DFT results

Calculations on the gas-phase dissociative electron attachment e⁻ + BH(tBu)2 → B(tBu)2 + H⁻ with B2GP-PLYP-D3(BJ)//ωB97X-D3(BJ) (remark: not checked against measurements) yield a thermochemical threshold energy at 0 K of 3.80 eV.